r2SCAN+U predicts that Pt2TiO6 [P42/mnm] has a lowest principal coefficient of thermal expansion at 300 K from r2SCAN+U of 2.2 ×10⁻⁶ K⁻¹ and a r2SCAN+U maximum principal thermal expansivity at 300 K of 3.8 ×10⁻⁶ K⁻¹.